Simulation summary

Compound, Symmetry, Functional, Density [g/cm³], Energy above competing phases [meV/atom], Cohesive energy [eV/atom]
Co2(CO3)Br2, C2, r²SCAN+rVV10, 4.36, 106, 4.67